First-principles data

- bare anatase TiO2(101), ligand transfer O* + CF4 → O-CF3* + F*, which hands F to a top Ti atom (originally bonded to 5 O), in-plane supercell area: 1.55 nm2: RPBE//r²SCAN+rVV10 (remark: not checked against measurements) adsorption energy before reaction (negative if bound) 0.18 eV, reaction energy (from the separated reactants to the product) -0.41 eV
- the gas-phase dissociative ionization e⁻ + TaF4(NCO) → TaF3(NCO) + F⁺ + 2 e⁻: CCSD(T)//ωB97X-D3(BJ) (remark: not checked against measurements) thermochemical threshold energy at 0 K 23.28 eV
- monoclinic gallium oxide, Na_{Ga}, on Ga bonded to 6 O at 2.00 Å on average, magnetization 2 μB per cell at charge +2 and 1 μB per cell at charge +1: DD-r²SCAN (remark: the host also self-traps holes; such values missed their lab check) vertical emission energy if radiative (hole capture at charge +1) 0.12 eV, vertical photoionization energy (hole release from charge +2) 2.63 eV
- gas-phase abstraction Mo((CH3)3CN)2Cl2 + SiCl3 → Mo((CH3)3CN)2Cl + SiCl4: PBE0-D3(BJ)//ωB97X-D3(BJ) (remark: the same calculation in ωB97M-V missed its lab check on transition metals' reaction enthalpies) reaction enthalpy at 298 K -35.2 kJ/mol
- α-cristobalite SiO2(101) with 4.9 single silanols per nm², band of the antisymmetric Si-O stretch of O bonded to La and two Si (mixed with the Si-O stretch of O bonded to La and Si; one mode per cell) at the reacting site before the step La-O-H* + Hf(NMe2)4 → La-O-Hf(NMe2)3* + HNMe2 (earlier: LaCp3 binds at O-H and loses Cp as CpH, then H2O replaces the grafted group's Cp with OH, releasing CpH (twice)), 1.6 nm² cell: rev-vdW-DF2 (remark: such values missed their lab check in r2SCAN+rVV10; other bonds also changed, which the equation doesn't show) harmonic wavenumber 1012 cm-1
- interstitial H near the interfaces of the ZrO2/SiO2 stack on Si(001), 0.7 Å into the amorphous SiO2 from interface 2, the first interface of SiO2 with ZrO2, bonded to 1 O at charge +1, bonded to 2 Zr at charge -1, Fermi level at the VBM of Si, against H2 molecules: r²SCAN (remark: one site in one model; its depth differs with its charge; not checked against measurements) formation energy (charge -1) 0.59 eV
- monoclinic hafnium oxide in P21/c, No. 14, C_{O}-Sn_{Hf} complex, on O bonded to 3 Hf at 2.08 Å on average, magnetization 1 μB per cell at charge +3 and 0 μB per cell at charge +2: HSE06 (remark: it has rearranged away from the named sites; one charge is never the lowest (negative U); such values missed their lab check) emission width at 0 K (electron capture at charge +3) 0.60 eV
- amorphous In-Zn oxide (In:Zn = 1:5), O atom (neighbours Zn at 1.98 Å (which has 4 O), Zn at 2.05 Å (4 O), Zn at 2.05 Å (4 O), In at 2.22 Å (5 O); 2.46 Å from the defect) at an O vacancy (charge +2; the missing O was bonded to 1 In and 3 Zn; nearest metals Zn at 2.2 Å, In at 2.3 Å, Zn at 2.3 Å, Zn at 2.5 Å and Zn at 3.3 Å): r²SCAN with a full core hole (remark: such values missed their lab check; a learned potential made the glass) shift of the onset of the O K-edge absorption (relative to the same atom without the defect) -0.22 eV, shift of the centroid of the O K-edge absorption (relative to the same atom without the defect) -0.30 eV
- bare Rh(111), Si atom (in a molecule with no bond to the surface; bonded to 3 H and N) of intact adsorbed SiH3(NiPr2), coverage 1.01 per nm²: r²SCAN on r²SCAN+rVV10 geometries (remark: at best metastable, as a reacted form is lower; the hole is probably overscreened in this small cell; a charge-transfer final state, so the main line may lie higher) Bader charge of Si (with the core hole, counting its charge) 2.04 e, adsorbate's gain of Bader electrons with the core hole (which overstates the charge transfer) 0.47
- m-zirconia, La_{Zr}-N_{O} complex, charge +3, spin 1/2, on the O site with 3 Zr at a mean 2.09 Å, about C1 symmetry, nucleus: La with 6 O at 2.21 to 2.43 Å and 1 N at 3.00 Å, part of the defect, 3.0 Å from the atom with the most spin: DD-PBE0 on HSE06 geometries net spin on the atom (in its Voronoi cell) -0.001 electrons
- non-crystalline In–Ga–Zn oxide with [In]:[Ga]:[Zn] = 5:1:3, In atom (neighbours O at 2.12, 2.18, 2.21, 2.25 and 2.26 Å; H at 1.95 Å; nearest metal In at 3.10 Å; 1.95 Å from the defect) at an O vacancy holding one H (charge +1; as H on metal; the missing O was bonded to 4 In; nearest metals In at 2.0 Å, In at 2.0 Å, In at 2.3 Å, In at 3.6 Å and In at 3.6 Å): LAK ΔSCF on r²SCAN geometries (remark: not checked against measurements; a learned potential made the glass; without the cell's charged background, about 0.2 eV higher per unit of positive charge) core-level In 3d binding-energy shift (relative to its element's mean in the defect-free film) 0.24 eV
- cubic tungsten (W) in Pm-3n, No. 223, Pd dissolved: optB86b-vdW on r²SCAN geometries (remark: the same calculation in r2SCAN missed its lab check) equilibrium activation energy of diffusion as an interstitial, from its most stable site 7.08 eV
- the reactant complex of the gas-phase protolysis MoH2(EtCp)2 + HCOOH → MoH(EtCp)2(HCOO) + H2, singlet: PW6B95-D3(BJ)//ωB97X-D3(BJ) (remark: not checked against measurements) enthalpy at 298 K relative to the separated reactants -38.2 kJ/mol
- HCHO* → CH2* + O* on Mo(110) with 10.7 × 10¹⁴ O atoms/cm² present beforehand, periodic surface cell of 1.12 square nanometres: rev-vdW-DF2 (remark: this method missed its lab check on clean surfaces' barriers; the layer has a lower arrangement that the search missed) activation barrier from the adsorbed reactant 0.87 eV, energy of the transition state less that on the clean surface, both relative to the gas 0.83 eV
- N dangling bond plus added H (two Si back-bonds) near the Si3N4/GaN polar-face interfaces, GaN(0001)/a-Si3N4, Ga face, interface 1, distance 3.3 Å into a-Si3N4: HSE06 (remark: one site in one model; the defect moves or rebonds away from this site; a lower structure may be missing; not checked against measurements) binding energy (positive if bound) relative to interstitial H 1.8 Å into the amorphous Si3N4 (Fermi level at mid-gap of GaN) -0.24 eV, binding energy (positive if bound) relative to interstitial H 1.8 Å into the amorphous Si3N4 (Fermi level at the CBM of GaN) -0.24 eV
- the aqueous equilibrium [Fe(H2O)6]³⁺ + C7H4O3²⁻ ⇌ [Fe(C7H4O3)(H2O)4]⁺ + 2 H2O, ligand, in any protonation state: salicylate: PBE0-D3(BJ)/SMD//B3LYP-D4 with 12 explicit outer waters (remark: the same calculation in ωB97M-V/SMD missed its lab check; the method's mean absolute error on like measurements is 3.3 log units) log10 of the binding constant at 25 °C 19.0